DFT results

According to DLPNO-CCSD(T)/CBS//B3LYP-D4 plus ωB97M-V/SMD solvation, hydrolysis of the Ga–P bond in the GaP cluster model Ga(OH)$_2$(H$_2$O)-PH$_2$ by H2O in aqueous solution (hydrolysis pathway, in pure water, 3 extra water molecules treated explicitly) (remark: this method missed its lab check; the metal has fewer neighbors than in many solids, so may react far more easily than its film; the metal may hold too few waters; ωB97M-V's barriers on metals are below measured ones) has a Gibbs energy barrier at 25 °C (largest rise from the reactants or any minimum reached first) of 73.0 kJ/mol and a log10 of the Eyring rate per bond in s⁻¹ (25 °C, in pure water) of 0.0. According to ωB97M-V/C-PCM//B3LYP-D4, hydrolytic Ge–O scission in aqueous acid (H$_3$O⁺) of the Ge(OH)$_2$F-OSiH$_3$ cluster representing the oxide of SiGe (3 additional explicit water molecules, 1 M etchant, associative mechanism) (remark: this method missed its lab check; probably too high, as the hydronium must stay beside the bond) has a Gibbs energy barrier at 25 °C (largest rise from the reactants or any minimum reached first) of 58.8 kJ/mol and a log10 of the Eyring rate per bond in s⁻¹ (25 °C, 1 mol/L of etchant) of 2.5. At the LC-ωPBE-D3(BJ)/SMD//B3LYP-D4 level, the aqueous cleavage of the Si-O bond of SiF2-O in the ring SiF2O(SiH2O)3 (a cluster model of SiO2) by water (helped by H3PO4) (3 further explicit waters, etchant at 1 mol/L, associative path) (remark: this method missed its lab check) shows a Gibbs energy barrier at 25 °C (largest rise from the reactants or any minimum reached first) of 47.8 kJ/mol and a log10 of the Eyring rate per bond in s⁻¹ (25 °C, 1 mol/L of etchant) of 4.4. According to ωB97M-V/SMD//B3LYP-D4, Si–N bond cleavage in Si(OH)$_3$-NH$_2$ (silicon nitride cluster model) via acid hydrolysis with aqueous H$_3$O⁺ (2 additional explicit water molecules, 1 M etchant, associative mechanism) (remark: this method missed its lab check; ωB97M-V's Si-N barriers are far below those from measured etch rates) has a Gibbs energy barrier at 25 °C (largest rise from the reactants or any minimum reached first) of 32.2 kJ/mol and a log10 of the Eyring rate per bond in s⁻¹ (25 °C, 1 mol/L of etchant) of 7.2. According to ωB97M-V/SMD//B3LYP-D4, the reaction of water with Ge(GeH$_3$)(OH)$_2$-H (a cluster model for germanium) that breaks the Ge-H bond in aqueous solution (extra explicit H2O: 3, medium: pure water, mechanism: direct with no adduct, not the lowest path found) (remark: this method missed its lab check; ωB97M-V's barriers for Ge and SiGe are far above those from measured etch rates) has a Gibbs energy barrier at 25 °C (largest rise from the reactants or any minimum reached first) of 152.9 kJ/mol. At the ωB97M-V/C-PCM//B3LYP-D4 level, the aqueous cleavage of the Ge-S bond of Ge(OH)3-SGeH3 (a cluster model of sulfur-passivated germanium) by OH⁻ (3 additional explicit water molecules, 1 M etchant, associative mechanism) (remark: this method missed its lab check) shows a Gibbs energy barrier at 25 °C (largest rise from the reactants or any minimum reached first) of 37.0 kJ/mol and a log10 of the Eyring rate per bond in s⁻¹ (25 °C, 1 mol/L of etchant) of 6.3. According to LC-ωPBE-D3(BJ)/SMD//B3LYP-D4, Si-Si bond scission (Si cluster model: Si(SiH$_3$)$_2$(OH)-SiH$_3$, etchant: HF + CH3COOH, solvent: water) (explicit solvation by 3 extra waters, 1 molar etchant in preassociated form, associative channel) (remark: this method missed its lab check) has a Gibbs energy barrier at 25 °C (largest rise from the reactants or any minimum reached first) of 101.4 kJ/mol and a log10 of the Eyring rate per bond in s⁻¹ (25 °C, 1 mol/L of preassociated etchant) of -5.0. At the PBE0-D3(BJ)/SMD//B3LYP-D4 level, Si–N bond cleavage by HF at Si(NH$_2$)$_2$-NH in the Si(NH$_2$)$_2$NH(SiH$_2$NH) ring (silicon nitride cluster model) in aqueous solution (3 additional explicit water molecules, 1 M etchant, associative mechanism) (remark: this method missed its lab check; probably overstates the barrier, as another protonated group would leave first; ωB97M-V's Si-N barriers are far below those from measured etch rates) shows a Gibbs energy barrier at 25 °C (largest rise from the reactants or any minimum reached first) of 15.4 kJ/mol and a log10 of the Eyring rate per bond in s⁻¹ (25 °C, 1 mol/L of etchant) of 10.1.